- Cs2LaIO6 (Fm-3m): DFT (PBE) net spin moment 0.00 μB/atom
- SbAs3Se6 (P21, No. 4): DFT-LDA net spin moment 0.00 μB/atom
- Cs2LiVCl6 (P-3m1): r2SCAN+U+rVV10 net spin moment 0.00 μB/atom
- rubidium lead telluride Rb2Pb2Te3 (I213, No. 199): r2SCAN meta-GGA net spin moment 0.00 μB/atom
- ordered K0.5Na0.5AuO2 (Pmmm, No. 47): r2SCAN+rVV10 net spin moment 0.00 μB/atom
- nickel platinum hydride Ni2PtH5 (I-4m2, No. 119): r2SCAN meta-GGA net spin moment 0.00 μB/atom
- molybdenum boride MoB (P-6m2, No. 187): r2SCAN meta-GGA net spin moment 0.00 μB/atom
- trigonal Rb2GeF6: DFT (PBE) net spin moment 0.00 μB/atom
- K2OsBr4F2 (I4/mmm, No. 139): r2SCAN+rVV10 net spin moment 0.00 μB/atom
- calcium zinc indium sulfide Ca4ZnInS4 (I4/mmm, No. 139): r2SCAN+rVV10 net spin moment 0.00 μB/atom
- CsCaSb (P63/mmc): r2SCAN+rVV10 net spin moment 0.00 μB/atom
- K2NiMnCl6 (P4/m): r2SCAN+U net spin moment 0.00 μB/atom
- niobium fluoride NbF2 (P42/mnm, No. 136): r2SCAN meta-GGA net spin moment 1.00 μB/atom
- MnFe2O4 (R3m): HSE06 hybrid DFT net spin moment 0.71 μB/atom; vs expt.: MnFe2O4 (spinel, Fd-3m): saturation moment per atom = 0.714 μB (0 K)
- cesium rhodium gold arsenide CsRhAuAs (P4/nmm, No. 129): DFT (PBE) net spin moment 0.00 μB/atom
- Y2MnCo3 intermetallic (Pmna, No. 53): r2SCAN meta-GGA net spin moment 1.04 μB/atom
- niobium antimonide NbSb (Cmcm, No. 63): r2SCAN meta-GGA net spin moment 0.00 μB/atom
- Au3Cl3F4 (P-1, No. 2): r2SCAN+rVV10 net spin moment 0.00 μB/atom
- bismuth manganese fluoride BiMnF8 (C2/m, No. 12): r2SCAN+U net spin moment 0.00 μB/atom
- sodium manganese chromium oxide NaMnCr2O6 (C2/c, No. 15): DFT (PBE) net spin moment 0.80 μB/atom
- Sr2Fe3O6Cl (P21): r2SCAN meta-GGA (remark: the magnetic order is undecided) net spin moment 0.00 μB/atom
- Hf9Re4Fe (P63/mmc): r2SCAN meta-GGA (remark: the magnetic order is undecided) net spin moment 0.00 μB/atom
- KNiBrCl2 (P4/mmm, No. 123): r2SCAN+U+rVV10 net spin moment 0.00 μB/atom
- CoO(OH) (Cmc21, No. 36): HSE06+D3 net spin moment 0.00 μB/atom
- ZrGa2 intermetallic (Cmmm, No. 65): r2SCAN meta-GGA net spin moment 0.00 μB/atom
- Ba2CdBi2 intermetallic (Ibam, No. 72): DFT (PBE) net spin moment 0.00 μB/atom
- La2SiB7 (Cmmm): r2SCAN meta-GGA net spin moment 0.00 μB/atom
- sodium zinc manganese iodide NaZnMnI5 (R3, No. 146): r2SCAN meta-GGA net spin moment 0.00 μB/atom
- Ruddlesden–Popper Cs2SnI2Cl2 (I4/mmm): r2SCAN+rVV10 net spin moment 0.00 μB/atom
- V(P2)(PO4) (P4/n, No. 85): r2SCAN+U net spin moment 0.00 μB/atom
- bismuth chromium oxide BiCrO3 (Cmcm, No. 63): r2SCAN+U net spin moment 0.00 μB/atom; vs expt.: BiCrO3 (C2/c): saturation moment per atom = 0.01 μB (in a saturating field, approximate weak net moment of antiferromagnet, below 120 K)
- K2MnN2H2 (Ibam, No. 72): r2SCAN meta-GGA net spin moment 0.00 μB/atom